{"compound": "Cu2ZnSnSeS3", "space_group": "P1, No. 1", "system": "300 K", "method": "DFT (r2SCAN)", "median heat-carrier MFP [nm]": 220, "median group velocity of heat-carrying phonons [km/s]": 2.6, "median heat-carrier lifetime [ps]": 79}
{"compound": "LaIn(AsO4)2", "space_group": "I-4", "system": "at 600 K", "method": "DFT (r2SCAN)", "κL ∥ a (within one 100 nm grain) [W/(m K)]": 1.4, "intragrain lattice thermal conductivity along b for a grain size of 100 nm [W/(m K)]": 1.4, "grain-interior phonon thermal conductivity parallel to c at 100 nm grain size [W/(m K)]": 0.96}
{"compound": "RuSbP", "space_group": "Pmn21", "system": "electrons", "method": "r2SCAN + SOC", "remark": "The undoped crystal's own electrons and holes change the coefficient by 10 μV/K or more up to 10¹⁸ per cm³ at 300 K, up to 10²⁰ at 600 K and up to 10²⁰ at 900 K, and the second set's often at heavier doping and lower temperature too. Those values hang on the gap, and on giving electrons and holes the same relaxation time. r2SCAN usually makes a gap too narrow. HSE06 gives these bands a gap of 0.61 eV", "300 K Seebeck coefficient when doped to 1e+18 carriers per cubic centimeter [μV/K]": -366, "300 K Seebeck coefficient when doped to 1e+19 carriers per cubic centimeter [μV/K]": -313, "300 K Seebeck coefficient when doped to 1e+20 carriers per cubic centimeter [μV/K]": -152, "300 K Seebeck coefficient when doped to 1e+21 carriers per cubic centimeter [μV/K]": -48}
{"compound": "ordered In0.5Al0.5Te", "space_group": "I4/mcm, No. 140", "method": "HSE06 + SOC", "intrinsic carrier concentration ni at T = 300 K [cm⁻³]": 2.7e+17, "intrinsic carrier concentration ni at T = 600 K [cm⁻³]": 4.4e+18, "intrinsic carrier concentration ni at T = 900 K [cm⁻³]": 1.5e+19}